First-principles data

DFT (r2SCAN) predicts that ScZr3In4 (space group P4/mmm) has a bulk modulus of 93 GPa. DFT (r2SCAN) gives Al₅Co₂Ba (space group Immm) a bulk modulus of 60 GPa. DFT (r2SCAN) predicts that InCa₃ (space group P6₃/mmc) has a bulk modulus of 28 GPa. DFT (r2SCAN) predicts that LaAs₂P₃ (space group P2₁/m) has a bulk modulus of 47 GPa.